compound; symmetry; system; theory; remark; surface formation energy [J/m^2]; lab value
ScInN2; Pmmn; (010) surface, 6.9 Å film; rev-vdW-DF2; doubtful: it includes the strain energy of another functional's geometry; 1.1; -
KCl (muriate of potash); -; (001) facet, 12.4 Å thick film; DFT (PBEsol); -; 0.1; surface energy = 0.11 J/m² ((001) face, extrapolated to 0 K, cleavage or contact angle)
HfGeO4 (hafnium germanate); Cmmm; (100) facet, 9.8 Å thick film; DFT (PBE); -; 0.9; -
KScBr4 (potassium scandium bromide); Cmmm; (010) facet, 21.2 Å thick film; MACE-MPA-0 (machine-learned potential); -; 0.0; -
CsAsF6 (caesium hexafluoroarsenate); R-3; (11-20) facet, 3.7 Å thick film; DFT (LDA); -; 0.1; -
ordered In0.2Ga0.4Al0.4Sb (100); Imm2; 6.7 Å thick film; PET-OMAD-S+D3(BJ) (machine-learned potential); -; 0.8; -
TiNb2MoN4 (titanium niobium molybdenum nitride); P-6m2; (11-20) facet, 7.3 Å thick film; PET-MAD-S 1.6 (machine-learned potential); -; 2.8; -
MnVO4; Cmmm; (100) surface, 6.3 Å film; DFT (PBEsol); -; 0.6; -
ZnHgSeTe; R3m; (11-20) surface, 6.4 Å film; PBEsol+D3; doubtful: it includes the strain energy of another functional's geometry; 0.4; -
InGa2SbAs2 (11-20); P3m1; 8.6 Å thick film; PBE+D3; doubtful: it includes the strain energy of another functional's geometry; 0.6; -
NbReSi4 (niobium rhenium silicide); C2/m; (100) facet, 4.0 Å thick film; DFT (PBE); -; 2.0; -
AgCuIn2S4 (silver copper indium sulfide); I-4; (100) facet, 8.4 Å thick film; DFT (r2SCAN); doubtful: it includes the strain energy of another functional's geometry; 0.9; -
lautite (CuAsS); Pnma; (001) surface, 5.4 Å film; PET-MAD-S 1.6 (machine-learned potential); -; 1.0; -
BaH2; Pnma; (100) surface, 9.9 Å film; WC; doubtful: it includes the strain energy of another functional's geometry; 0.4; -
hcp elemental rhodium (11-20); -; 9.5 Å thick film; PET-MAD-S 1.6 (machine-learned potential); -; 2.6; -
PdNiGeSi (110); Pmm2; 7.1 Å thick film; MACE-MPA-0 (machine-learned potential); -; 0.6; -